{"compound": "Zn4S2SeTe", "space_group": "P3m1, #156", "system": "P3m1-ordered, unlike-pair fraction 30%", "method": "PET-OMat-S (machine-learned potential)", "energy relative to the P3m1 order with 20% unlike pairs [meV/atom]": 0.160}
{"compound": "SnSSe", "space_group": "P3m1", "system": "P3m1 order with 40% unlike pairs", "method": "HSEsol", "remark": "doubtful: it includes the strain energy of another functional's geometry", "energy relative to the P3m1 order with 20% unlike pairs [meV/atom]": 2.782}
{"compound": "Si2SbAsTe5", "space_group": "P3m1, #156", "system": "P3m1-ordered, unlike-pair fraction 40%", "method": "rev-vdW-DF2", "energy relative to the P3m1 order with 20% unlike pairs [meV/atom]": -1.993}
{"compound": "Ge2BiGaTe5", "space_group": "P3m1, #156", "system": "P3m1-ordered, unlike-pair fraction 40%", "method": "optB86b-vdW", "remark": "doubtful: it includes the strain energy of another functional's geometry", "energy relative to the P3m1 order with 20% unlike pairs [meV/atom]": 2.482}